DFT results

free-standing (111) slab of polar orthorhombic (Pca21) ZrO$_{2}$ with 5 cation layers, substitutions of 2 N for 3 O on both sides, 1 per 46 Å² cell on each, polar c-axis by r2SCAN+rVV10 (remark: not checked against measurements; it may have no barrier to the lower form; only metastable) => mean bond length in cation layer 1 (counted from the polarization's positive face) 2.144 Å, mean bond length in cation layer 2 (counted from the polarization's positive face) 2.142 Å, mean bond length in cation layer 3 (counted from the polarization's positive face) 2.128 Å, mean bond length in cation layer 4 (counted from the polarization's positive face) 2.144 Å, mean bond length in cation layer 5 (counted from the polarization's positive face) 2.129 Å
a free-standing (101) film of 8 cation layers cut from tetragonal (P42/nmc) HfO2, indexed on a 3.6 × 3.6 × 5.2 Å cell, bare by r2SCAN+rVV10 (remark: not checked against measurements) => mean bond length in cation layer 1 (counted from the surface, mean of both faces) 2.154 Å, mean bond length in cation layer 2 (counted from the surface, mean of both faces) 2.149 Å, mean bond length in cation layer 3 (counted from the surface, mean of both faces) 2.147 Å, mean bond length in cation layer 4 (counted from the surface, mean of both faces) 2.144 Å
a free-standing (100) film of 8 cation layers cut from polar orthorhombic (Pca21) Hf0.5Zr0.5O2, polar axis c, Hf and Zr in alternate planes, bare by r2SCAN+rVV10 (remark: not checked against measurements) => mean bond length in cation layer 1 (counted from the polarization's positive face) 2.053 Å, mean bond length in cation layer 2 (counted from the polarization's positive face) 2.116 Å, mean bond length in cation layer 3 (counted from the polarization's positive face) 2.131 Å, mean bond length in cation layer 4 (counted from the polarization's positive face) 2.135 Å, mean bond length in cation layer 5 (counted from the polarization's positive face) 2.135 Å, mean bond length in cation layer 6 (counted from the polarization's positive face) 2.132 Å